Computed values

Si₃N₄ in non-crystalline form, reaction Si-N + HF → Si-F + H-N of one molecule with one Si-N bond, one bond selected for low ETS, r = 1.78 Å, CN(attacked Si) = 4 N, CN(leaving N) = 3 Si, θ(Si–N–Si) = 116° and 125° relative to the bond; PBE0-D3(BJ) on r²SCAN+rVV10 geometries (remark: barely checked against measurements; a learned potential made the glass; probably about 0.2 eV too low, to judge by coupled cluster on molecules; the attacked bond doesn't fully break); energy of the transition state with respect to the separated reactants (free molecule and glass): 0.33 eV